Crystal  Space group  Functional  ACFDT-RPA exfoliation energy E_exf [meV/Å^2]
Bi2 Sn2 Te5  P-3m1  the RPA on parting layers (on PBEsol's orbitals, with r2SCAN+rVV10's spacing and relaxation)  16.3